Calculated properties

DFT-r2SCAN gives a Zn atom (bonded to 4 O and 1 H; to 4 O without the defect; 2.06 Å from the defect) at interstitial H (charge -1; as H on metal; nearest metals Zn at 1.7 Å, Zn at 1.9 Å, Zn at 2.1 Å, Ga at 2.7 Å and Zn at 2.7 Å) in low-density a-InGaZnO4 model with ρ = 5.53 g·cm⁻³ (remark: not checked against measurements; a learned potential made the glass; usually not the lowest form at this charge; without the cell's charged background, about 0.2 eV higher per unit of positive charge; with the core hole its sign may differ) a Zn 1s binding energy shift without final-state effects, relative to the Zn average in the defect-free film of 0.14 eV and an initial-state Zn 1s core-level shift (CLS) from the same atom's binding energy in the pristine structure of -0.08 eV.